Simulation summary

Formula & Space group & experiment & Theory & Remark & Heat of formation [eV atom⁻¹] \\
\hline
GaB2N2P & P3m1 & - & r2SCAN+D3(BJ) & - & -0.22 \\
Ca3Al2O6 & I4/mmm & Ca3Al2O6 (Pa-3): formation enthalpy = -3587.8 kJ/mol, or -3.3805 eV/atom (298.15 K) & r2SCAN+D3(BJ) & - & -3.31 \\
In6Si5 & R-3c & - & PBEsol & - & 0.25 \\
Zr2RhP & Amm2 & - & PET-OMat-S (machine-learned potential) & - & -1.06 \\
Ca2Pb3Bi2O2 & P-4m2 & - & PBEsol & - & -0.95 \\
WPt & Amm2 & - & AM05 & doubtful: it includes the strain energy of another functional's geometry & -0.20 \\
Cs2NaRhCl6 & Fm-3m & - & PET-MAD-S 1.6 (machine-learned potential) & - & -1.74 \\
W3Si2Ge4 & C2 & - & SevenNet-0 (machine-learned potential) & - & -0.12 \\